DFT results

Ir2P (Fm-3m, no. 225) by r²SCAN → density 16.16 g/cm³, energy above competing phases -61 meV/atom, cohesive energy 6.35 eV/atom, states at Fermi level 0.25 per eV per atom; vs experiment: density 16.163 g/cm³ (x-ray)
AcZnSnH (P3m1, no. 156) by r²SCAN → density 7.95 g/cm³, energy above competing phases -76 meV/atom, cohesive energy 3.34 eV/atom
HoBiTe3 (R3c, no. 161) by r²SCAN → density 6.86 g/cm³
LiSrSb (F-43m, no. 216) by LDA → density 3.80 g/cm³